DFT results

Crystal	Symmetry	Case	Method	Remark	Refractive index n	Double refraction	observed
CdIn2S4	Fd-3m	-	HSE06+D3	of the electrons alone, at long wavelengths	2.46	0.000	refractive index = 2.55
GaP	-	using the r2SCAN-rVV10 relaxed structure	r2SCAN meta-GGA	of the electrons alone, at long wavelengths	3.05	0.000	refractive index = 3.2 (optical region)
Ba5Ta4O15	P-3m1	-	revPBE+D3	of the electrons alone, at long wavelengths	2.17	0.119	-
GaN	-	-	PBE+D3	of the electrons alone, at long wavelengths	2.43	0.0378	refractive index = 2.6 (at 400 nm)